{"compound": "Al3PAsSb", "space_group": "C2221", "system": "Sn substituting for Al (next to 2 P and 2 Sb), 1 in 12", "method": "hybrid DFT (HSE06)", "remark": "doubtful: it includes the strain energy of another functional's geometry", "substitution energy E_sub [eV]": 1.9}
{"compound": "rhombohedral I6 Rb1 Sc1 Tl2", "space_group": "R3", "system": "V_{I} (q = 0) (site 2 of 2), periodic cell with 30 atoms", "method": "HLE17", "net magnetic moment of the simulation cell (spin only) [μ_B]": 1, "largest on-site spin moment [μ_B]": 0.562}
{"compound": "In7Sn3", "space_group": "P63mc", "system": "Pb substituting for In (6-fold site), 1 in 28", "method": "DFT (PBEsol)", "a [Å]": 10.28, "c-axis lattice parameter [Å]": 5.900, "mean distance between the dopant and its 6 nearest neighbours [Å]": 3.248, "ΔV/V (per-atom volumes) [%]": 0.972}
{"compound": "orthorhombic Br4 Cl1 I3", "space_group": "Imm2", "method": "rev-vdW-DF2", "modulus of rigidity (Hill average) [GPa]": 6.15, "polycrystalline Young's modulus (Hill) [GPa]": 15.77, "maximum zone-centre vibrational frequency of the computational cell [1/cm]": 203.9, "mixing energy relative to BrCl and BrI in the Cmcm structure [meV per atom]": -9.036, "Poisson's ratio from the Hill-averaged bulk and shear moduli": 0.281}
{"compound": "monoclinic Se5 Te1", "space_group": "C2", "system": "(100) surface plane, 21.1 Å thick film", "method": "rev-vdW-DF2", "valence band maximum below the vacuum level [eV]": 5.6}
{"compound": "hexagonal C1 Hf1 S1 Zr1", "space_group": "P6̄m2", "system": "Ge_{C}, 1 of 8 replaced", "method": "vdW-DF-cx", "remark": "doubtful: it includes the strain energy of another functional's geometry", "substitution energy E_sub [eV]": 2.8}
{"compound": "orthorhombic Al6 Co5 Fe1", "space_group": "Cmmm", "system": "(010) surface plane, 18.0 Å thick film", "method": "r2SCAN-L", "remark": "doubtful: it includes the strain energy of another functional's geometry", "E_surf [J/m^2]": 2.4}
{"compound": "triclinic Cd5 Hg1 Mg1 Te7", "space_group": "P1", "system": "Bi_{Te} (site 5 of 7), 1 of 14 replaced", "method": "DFT (PBEsol)", "computed largest gap near EF [eV]": 0.264, "computed E_gap (HOMO-LUMO) [eV]": 0.000}
{"compound": "Mg3Ga13", "space_group": "Amm2", "method": "hybrid DFT (HSE06)", "remark": "doubtful", "DOS near EF (about ±0.4 eV) [states/eV per atom]": 0.363}
{"compound": "tetragonal La2 O2 Pd1", "space_group": "I4/mmm", "system": "(100) surface plane, 7.9 Å thick film", "method": "HISS", "computed Eg^dir [eV]": 0.576}
{"compound": "cubic V1 Zn7", "space_group": "Fm3̄m", "system": "Mo_{V}, 1 of 4 replaced", "method": "DFT (r2SCAN)", "remark": "doubtful", "DOS near EF (about ±0.4 eV) [states/eV per atom]": 0.315}
{"compound": "rhombohedral Cs1 I5 Rb4", "space_group": "R3̄m", "method": "DFT (r2SCAN)", "a [Å]": 5.282, "c-axis lattice parameter [Å]": 64.86}
{"compound": "L12 TaRh₃", "space_group": "Pm3̄m", "method": "optB88-vdW", "DOS near EF (about ±0.2 eV) [states/eV per atom]": 0.535, "average vF [10⁵ m/s]": 5.320}
{"compound": "monoclinic Cu9 Ti1", "space_group": "C2/m", "method": "MACE-MPA-0 (machine-learned potential)", "volume per atom [Å3/atom]": 12}
{"compound": "monoclinic Fe1 Hg1 O1", "space_group": "C2/m", "method": "mBEEF", "remark": "doubtful: it includes the strain energy of another functional's geometry", "E_f [eV/atom]": -0.6}
{"compound": "La3Pt3P2", "system": "(001) film, about 8 Å thick (on the ordered crystal's own axes), with Pd for the outermost Pt", "method": "rMS-RPBEl", "DOS near EF (about ±0.2 eV) [states/eV per atom]": 0.462}
{"compound": "triclinic Bi4 O11 Ta2", "space_group": "P1̄", "system": "Ge_{Bi} (site 3 of 4), 1 of 8 replaced", "method": "DFT (PBEsol)", "net magnetic moment of the simulation cell (spin only) [μ_B]": 1, "largest on-site spin moment [μ_B]": 0.188}
{"compound": "BiSb3Te6", "space_group": "Imm2", "method": "SevenNet-l3i5 (machine-learned potential)", "E_f [eV/atom]": 0.0}
{"compound": "tetragonal Ag1 Au8", "space_group": "I4/mmm", "system": "(110) surface plane, 6.1 Å thick film", "method": "DFT (r2SCAN)", "E_surf [J/m^2]": 1.0}
{"compound": "Sn3PtS4Se4", "space_group": "P1", "method": "HSEsol", "computed largest gap near EF [eV]": 1.217, "computed E_gap (HOMO-LUMO) [eV]": 1.217}
{"compound": "triclinic Hf3 N6 Ti2 Zr1", "space_group": "P1", "system": "V_{N} (q = 0) (next to 2 Hf, 2 Ti and 2 Zr), 36 atoms per supercell, pure elements as reference", "method": "DFT (PBEsol)", "E_form [eV]": 3.2}
{"compound": "orthorhombic Cd3 Mg2 S3 Se2", "space_group": "Imm2", "system": "(100) surface plane, 6.2 Å thick film", "method": "AM05", "valence band maximum below the vacuum level [eV]": 5.4}
{"compound": "NbTeBr3", "space_group": "P2/c", "system": "neutral Nb-on-Te antisite, 40-atom cell", "method": "TASK", "net magnetic moment of the simulation cell (spin only) [μ_B]": 1.001, "largest on-site spin moment [μ_B]": 0.949}
{"compound": "bcc Fe", "system": "substitutional vanadium dopant, 1 of 32 replaced", "method": "DFT (PBEsol)", "remark": "doubtful", "DOS near EF (about ±0.4 eV) [states/eV per atom]": 0.883, "spin polarisation in the vicinity of the Fermi level [%]": 32.51, "net magnetic moment of the simulation cell (spin only) [μ_B]": 64.5, "largest on-site spin moment [μ_B]": 2.371}
{"compound": "cubic K4 Nb1 O12 Ta3", "space_group": "Im3̄m", "system": "V_{O} (q = 0) (next to 2 Ta), periodic cell with 40 atoms", "method": "r2SCAN+D3(BJ)", "remark": "doubtful: the moment doesn't fit the electron count, so bands are partly filled on this k-mesh", "net magnetic moment of the simulation cell (spin only) [μ_B]": 1.151, "largest on-site spin moment [μ_B]": 0.079}
{"compound": "orthorhombic Si1 Y3", "space_group": "Pnma", "system": "V_{Y} (q = 0) (14-fold site), periodic cell with 32 atoms", "method": "HSEsol", "DOS near EF (about ±0.4 eV) [states/eV per atom]": 0.909}
{"compound": "tetragonal Mo1 Ti4", "space_group": "I4/m", "system": "(101) surface plane, 8.7 Å thick film", "method": "hybrid DFT (HSE06)", "WF [eV]": 3.7}
{"compound": "tetragonal Al4 Sc1 Y3", "space_group": "P4/mmm", "system": "(110) surface plane, 7.4 Å thick film", "method": "hybrid DFT (HSE06)", "remark": "doubtful: it includes the strain energy of another functional's geometry", "E_surf [J/m^2]": 1.3}
{"compound": "1T-TaS₂", "system": "Cr_{Ta}, x_Cr = 11.1%", "method": "r2SCAN+rVV10", "DOS near EF (about ±0.4 eV) [states/eV per atom]": 0.411, "spin polarisation in the vicinity of the Fermi level [%]": -4.13, "net magnetic moment of the simulation cell (spin only) [μ_B]": 2.5, "largest on-site spin moment [μ_B]": 2.624}
{"compound": "trigonal Ga1 In7 Se5 Te3", "space_group": "P3m1", "system": "V_{Se} (q = 0) (site 2 of 5), 48 atoms per supercell, pure elements as reference", "method": "r2SCAN+D3(BJ)", "E_form [eV]": 2.9}
{"compound": "triclinic CaSi₂O₅", "system": "Sb_{Si} (site 5 of 5), 1 of 8 replaced", "method": "SCAN+rVV10", "computed largest gap near EF [eV]": 2.604, "computed E_gap (HOMO-LUMO) [eV]": 0.913}
{"compound": "trigonal As1 In2 P1", "space_group": "P3m1", "system": "V_{As} (q = 0) (site 1 of 4), 48 atoms per supercell, pure elements as reference", "method": "DFT (PBEsol)", "remark": "doubtful", "E_form [eV]": 2.3}